At the transition-state theory on rev-vdW-DF2//r2SCAN+rVV10 level, the reaction Mo(CO)6 → Mo(CO)5* + CO* at a full inhibitor layer of acetylacetone (enol) (bound by Hacac → C5H7O2* + ½ H2; 3.4 per nm²) on bare TiN(100) (1.78 nm² cell, gas at 10 Pa) (remark: not checked against measurements; with estimated vibrations) shows a base-10 logarithm of the reverse rate coefficient in s⁻¹ at 250 °C of 11.5.
At the transition-state theory on optB88-vdW//r2SCAN+rVV10 level, the reaction [C6H5O3P]H* + HfCl4 → [C6H5O3P]HfCl3* + HCl at a full inhibitor layer of phenylphosphonic acid (bound by PhPO3H2 + OH* → PC6H6O3* + H2O; 3.4 per nm²), less one molecule per cell, on amorphous SiO₂ film surface with an areal OH density of 4.1/nm² (supercell area 1.45 nm², p_gas = 10 Pa) (remark: not checked against measurements; from a constrained structure, not a true saddle; one patch of a glass that a learned potential made; the constraint may raise the top; the products lie above the transition state; the slab has a lower form; with estimated vibrations) shows a log10(net TOF / s⁻¹) at 150 °C, without competing reactions of 4.2, a log10(net TOF / s⁻¹) at 250 °C, without competing reactions of 4.1 and a log10(net TOF / s⁻¹) at 350 °C, without competing reactions of 4.1.
At the transition-state theory on HSE06-D3(BJ)//r2SCAN+rVV10 level, the reaction C4H11O3Si* + H* → Si(nBu)(OH)3 at a full inhibitor layer of butyltrihydroxysilane (bound by Si(nBu)(OH)3 + OH* → SiC4H11O3* + H2O; 4.2 per nm²) on amorphous HfO₂ film surface with an areal OH density of 6.7/nm² (surface cell area 1.19 nm²) (remark: r2SCAN+rVV10 missed its lab check on layers' densities and losses; one patch of a glass that a learned potential made; the reference surface relaxed to a lower form) shows an Arrhenius activation energy in the forward direction at 250 °C of 0.76 eV, a log10[k₊ (s⁻¹)] for the forward reaction at 250 °C of 6.0, a base-10 logarithm of the reverse rate coefficient in s⁻¹ at 250 °C of 8.8, an Arrhenius activation energy for product desorption into the gas phase at 250 °C of 2.06 eV and a log10(k_des/s⁻¹) of the gaseous product at 250 °C of 1.6.
At the transition-state theory on optB88-vdW//r2SCAN+rVV10 level, (ethylcyclopentadienyl)(pyrrolyl)ruthenium adsorbed on a full inhibitor layer of aniline (bound by aniline → C6H6N* + ½ H2; 5.4 per nm²), less one molecule per cell, on clean (111) surface of copper (supercell area 1.48 nm², p_gas = 10 Pa) (remark: not checked against measurements; with estimated vibrations) shows a log₁₀ of the equilibrium fractional surface coverage of the undissociated molecule at 250 °C, reactions excluded of -7.5.
According to RPBE//r2SCAN+rVV10, the reaction RuCp2 → Ru(C5H5)* + C5H5* (RuCp2 = bis(cyclopentadienyl)ruthenium) on (2×1) oxygen-covered W(110) surface (½ ML in threefold sites) (surface cell area 1.13 nm²) (remark: not checked against measurements) has an E(adsorbed products) − E(separated reactants), with the surface annealed of 1.94 eV.
At the transition-state theory on optB88-vdW//r2SCAN+rVV10 level, the reaction Hf(MeCp)2Me2 → Hf(MeCp)Me2* + MeCp* (Hf(MeCp)2Me2 = dimethylbis(methylcyclopentadienyl)hafnium) at a full inhibitor layer of butanethiol (bound by BuSH → C4H9S* + ½ H2; 5.7 per nm²), less one molecule per cell, on clean (0001) surface of ruthenium (supercell area 1.57 nm², p_gas = 10 Pa) (remark: not checked against measurements; from a constrained structure, not a true saddle; with estimated vibrations) shows a common logarithm of the forward reaction rate coefficient (per second, from the adsorbed state) at 250 °C of -43.4.